Calculated properties

1. amorphous In-Ga oxide (In:Ga = 1:1), In atom (neighbours O at 2.07, 2.10, 2.14, 2.25 and 2.31 Å; nearest metal Ga at 3.28 Å; 3.21 Å from the defect) at an O vacancy (charge +2; the missing O was bonded to 3 In; nearest metals In at 2.7 Å, In at 2.7 Å, Ga at 2.8 Å, In at 2.9 Å and In at 3.2 Å): r²SCAN (remark: such values missed their lab check, which had only other elements; a learned potential made the glass) indium-115 quadrupolar coupling C_Q 162 MHz, quadrupole asymmetry parameter η 0.18
2. wurtzite GaN (space group P63mc), Ge on Ga's site next to Li on Ga's site, charge 0, spin 1/2, about Cs symmetry, nucleus: Ga with 4 N at 1.93 to 1.96 Å, 1.94 Å from the atom with the most spin, mean of 2 alike: PBEsol on HSE06 geometries (remark: the isotropic part lacks core polarization) Fermi contact term for ⁶⁹Ga -67.9 MHz, anisotropic part (A∥ − a_iso)/2 of the ⁶⁹Ga hyperfine interaction 1.83 MHz
3. β-Si3N4(0001) with 6.0 NH2 and 6.0 NH per nm², reaction Si-N-H* + AlMe3 → Si-N-AlMe2* + CH4 (next cycle's ligand exchange; following N-H* + SiCl4 → N-SiCl3* + HCl and then N-SiCl3* + NH3 → N-SiCl2(NH2)* + HCl and then N-SiCl2(NH2)* + NH3 → N-SiCl(NH2)2* + HCl and then N-SiCl(NH2)2* + NH3 → N-Si(NH2)3* + HCl; the grafted Si is bonded to one NH of the surface), 1.50 nm² cell: HSE06-D3(BJ)//r2SCAN+rVV10 (remark: r2SCAN+rVV10 missed its lab check on barriers) intrinsic activation energy (adsorbed state to transition state) 1.27 eV, ETS relative to the separated reactants -0.34 eV, Ea,rev (from adsorbed products) 1.85 eV
4. a-InGaZnO (In:Ga:Zn = 1:1:2), Zn atom (bonded to 4 O at 1.91 to 2.01 Å), sample 8, generated by quenching, no defect introduced: r²SCAN (remark: such values missed their lab check; a learned potential made the glass) ⁶⁷Zn quadrupole coupling constant (C_Q) 43.3 MHz, quadrupole asymmetry parameter η 0.10
5. silicon dangling bond back-bonded to three oxygen atoms near the interface of SiO₂ with Si₀.₅Ge₀.₅(001) coherently strained to Si, 3.6 Å into the amorphous SiO2 from interface 2, total charge 0, reaction: Si-H + H′2 → Si-H′ + HH′: r²SCAN (remark: one path at one site in one model; an end point may not be fully relaxed; the same calculation in HSE06 missed its lab check) energy of the initial state with respect to a lone neutral passivated site and a free H₂ molecule 0.28 eV, transition-state energy relative to the isolated neutral passivated site and gas-phase H₂ 2.62 eV
6. reaction Rh(CH2CHCHCH2)(Cp)* + O* → Rh(CH2CHCHCH)(Cp)* + OH* on Rh(111) precovered with 10.2 O per nm², cell cross-section 1.57 nm^2: harmonic transition-state theory on r2SCAN+rVV10//rev-vdW-DF2 (remark: the same calculation in rev-vdW-DF2 missed its lab check on clean surfaces' barriers; an adsorbate's ring lies on the surface, and has nearly left its metal; only an estimate, as no saddle converged; the slab's lower magnetic state isn't used; may be too fast, as any rise to the separated fragments isn't counted) log10 of the forward rate constant in site⁻¹ s⁻¹ at 200 °C and unit coverages -8.7, log10 of the forward rate constant in site⁻¹ s⁻¹ at 300 °C and unit coverages -4.5, log10 of the forward rate constant in site⁻¹ s⁻¹ at 400 °C and unit coverages -1.5
7. the product complex of the gas-phase ligand exchange NbH2F3 + SiH4 → NbH3F2 + SiH3F, singlet: PW6B95-D3(BJ)//ωB97X-D3(BJ) (remark: not checked against measurements) enthalpy at 298 K with respect to the infinitely separated reactants -26.0 kJ/mol
8. CH₃N(CH₂)CH₃ at Al-terminated ZrAl₃(110) (D0₂₃ phase): rev-vdW-DF2 (remark: this method missed its lab check) formation energy relative to CH₄(g), NH₃(g) and H₂(g) 1.56 eV
9. rocksalt-structured Al₀.₇₅Sc₀.₂₅N with 8.33% of its cation sites taken by Ca and 8.33% by Hf, σ = 0, single SQS configuration, Al₂₈Sc₁₂Hf₄Ca₄N₄₈: HSE06 on r2SCAN+rVV10 geometries (remark: the same calculation in r2SCAN+rVV10 missed its lab check) relative energy with respect to the wurtzite phase 114.2 meV per formula unit
10. amorphous InGaZnO4 with 6.9 OH per nm², band of the Zr-O stretch of O bonded to two Zn and Zr (mixed with the symmetric Zn-O stretch of O bonded to two Zn and Zr; one mode per cell) at the reacting site after the step O-ZrCl3* + H2O → O-ZrCl2(OH)* + HCl (earlier: ZrCl4 binds at O-H and loses Cl as HCl), 1.2 nm² cell: PBEsol (remark: not checked against measurements; one small patch, and a learned potential made the glass; other bonds also changed, which the equation doesn't show; the product may have lower forms) integrated IR absorption intensity per cell, polarised along the surface normal 110 km/mol
11. Ge at the Σ13 (31-40)[0001] symmetric tilt grain boundary in hcp Ru, one solute atom per 0.83 nm²: RPBE (remark: only its sign in r2SCAN was checked against measurements; the host has moments that may be an artifact) free-surface minus interface segregation energy per solute atom (Rice-Wang, negative = embrittling), with the most stable site on either fracture surface -1.04 eV
12. bixbyite yttrium(III) oxide, Si atom occupying an Y lattice site adjacent to a F atom occupying an O lattice site, charge -2, C1 symmetry, atom: the defect's Si, with 2 O as neighbours: r²SCAN (remark: the structure may be metastable in r2SCAN) on-site IFC along the stiffest principal axis (rest of the lattice fixed) 18.2 eV/Å², second-largest eigenvalue of the single-atom Hessian (all other atoms frozen) 15.6 eV/Å², lowest eigenvalue of the single-atom Hessian (all other atoms frozen) 5.58 eV/Å²
13. a-SiO₂ (4.1 OH/nm²), reaction O-H* + O-In(OH)2* → (O)2In(OH)* + H2O (condensation; following O-H* + InMe3 → O-InMe2* + CH4 and then O-InMe2* + H2O → O-InMe(OH)* + CH4 and then O-InMe(OH)* + H2O → O-In(OH)2* + CH4; the grafted In is bonded to one O and one OH of the surface), slab area 1.45 nm² per cell: RPBE//r2SCAN+rVV10 (remark: not checked against measurements; one patch of a glass that a learned potential made) reaction energy to the separated products 0.80 eV, reaction energy to the separated products, at the best site found 0.73 eV, reaction energy excluding product desorption 0.07 eV, desorption energy E_des of the gaseous product 0.73 eV
14. gaseous Zr(OMe)4(SMe2), name: (dimethyl sulfide)tetramethoxozirconium: ωB97M-V//ωB97X-D3(BJ) (remark: not checked against measurements; more diffuse functions might bind the anion more; the ion is at best metastable) adiabatic electron affinity Eea -0.67 eV, vertical detachment energy of the anion 0.13 eV
15. rearranged amorphous Al₂O₃ with OH, then modified by adding 0.9 HCl per nm², recoil ejection of AlCl from the surface, kick along the outward normal to the group fragment of 1 Al and 1 Cl as a whole, which has 4 Al-O bonds to the surface and whose Al lies 2.50 Å below the highest atom, 1.11 nm² cell at 0 K, one trajectory after a recoil of 20.39 eV: r2SCAN molecular dynamics (remark: a learned potential made the glass) kinetic energy of the fragment of 1 Al and 1 Cl along the normal (at 6.83 fs) 18.97 eV, kinetic energy of the fragment of 1 Al and 1 Cl along the normal (at 13.87 fs) 15.63 eV, kinetic energy of the fragment of 1 Al and 1 Cl along the normal (at 21.32 fs) 11.95 eV, kinetic energy of the fragment of 1 Al and 1 Cl along the normal (at 30.93 fs) 8.22 eV, kinetic energy of the fragment of 1 Al and 1 Cl along the normal (at 41.42 fs) 6.24 eV, kinetic energy of the fragment of 1 Al and 1 Cl along the normal (at 53.42 fs) 5.02 eV
16. (2×1) reconstruction of clean Ge(001), band of the wag of SiH2 bonded to C and Ge (mixed with the rock of CH3 bonded to Si; Si-C stretch of CH3 bonded to Si; one mode per cell) at the reacting site after the step SiH3CH3(g) → SiH2CH3* + H* (at the two atoms of one dimer (bare Ge and bare Ge)), supercell cross-section 2.6 nm²: r2SCAN+rVV10 (remark: the product may have lower forms) ω_harm 668 cm⁻¹, vibrational wavenumber in the harmonic approximation with hydrogen exchanged for deuterium 491 cm⁻¹
17. gas-phase protolysis TiCpCl3 + N2H4 → Ti(NH2NH)CpCl2 + HCl: PBE0-D3(BJ)//ωB97X-D3(BJ) (remark: the same calculation in ωB97M-V missed its lab check on transition metals' reaction enthalpies) molar reaction enthalpy ΔrH at T = 298 K 16.4 kJ/mol
18. Al₇BN₈ (space group Cm, #8), Mn atom occupying an Al lattice site, ordered alloy, Wyckoff position 4b, coordinated by 4 N at an average distance of 1.90 Å: HSE06 (remark: a charge may not be stable; the carriers may be the host's own; this method missed its lab check) lowest charge state that is stable -2 e
19. Al substituting for Ga near the interface of Al₂O₃ on GaN(0001), GaN (0001) Ga-face against Al₂O₃, interface 1, 0.8 Å into GaN, site bonded to 3 N + 1 O: HSE06 (remark: one site in one model) net spin moment, q = 0 0.00 μ_B, length of the shortest bond formed by the Al atom, with O, charge state 0 1.849 Å, intrinsic atomic orbital (IAO) partial charge of Al in charge state 0 1.16 e
20. rutile germanium oxide (space group P4₂/mnm, #136), N atom occupying an O lattice site adjacent to a N atom occupying an O lattice site, charge -1, spin 1/2, about C1 symmetry, nucleus: Ge with 2 N at 1.83 to 1.91 Å and 4 O at 1.89 to 2.00 Å, 1.91 Å from the atom with the most spin: PBEsol on HSE06 geometries (remark: the isotropic part lacks core polarization) isotropic hyperfine coupling A_iso of the ⁷³Ge nucleus 16.2 MHz, b(⁷³Ge) (hyperfine tensor with A∥ = a + 2b) 0.36 MHz
21. reaction Al(CH3CH(CH2)CH3)(dmap)* → Al(CH3CH(CH2)CH3)* + dmap* on Al-terminated NiAl(100), dmap: 1-dimethylamino-2-propoxide: RPBE//rev-vdW-DF2 (remark: this method puts whole depositions too far uphill) reaction energy for separately adsorbed reactants and products -0.54 eV
22. nickel (space group Fm3̄m, #225), freestanding 1.4 nm thick membrane with (111) surface orientation, made, 7-atomic-layer-thick film: PBEsol maximum atomic magnetic moment 0.66 μ_B, lowest signed atom-resolved magnetic moment (positive along the largest moment) 0.61 μ_B, sum of local magnetic moments per 7-atom cell 4.49 μ_B
23. a single Co adatom on Ag(110): r2SCAN+rVV10 (remark: this method missed its lab check on barriers; the adatom is metastable, as it's lower once it enters or rearranges the surface) adatom migration barrier for hopping in the most favorable direction 0.315 eV, hopping diffusion barrier along the second easiest direction 1.344 eV, activation energy for adatom exchange with a surface atom 0.282 eV
24. F⁻-induced Sn–N scission under aqueous conditions in the SnF₃-NHSn(OH)₃ cluster model of an oxidized tin nitride surface, plus 3 explicit H2O, etchant conc. 1 M, route beginning with attachment of the incoming group to the metal: ωB97M-V/SMD//B3LYP-D4 (remark: this method missed its lab check; the change with temperature is unreliable; a lower path may exist; the metal has fewer neighbors than in many solids, so may react far more easily than its film; the metal may hold too few waters; ωB97M-V's barriers on metals are below measured ones; forms with a further bridge, which can be much lower, were left out) activation free energy at 80 °C (largest rise from the reactants or any earlier minimum) 105.4 kJ/mol, log10(k_Eyring/s⁻¹) per bond at 80 °C with 1 mol/L etchant -2.7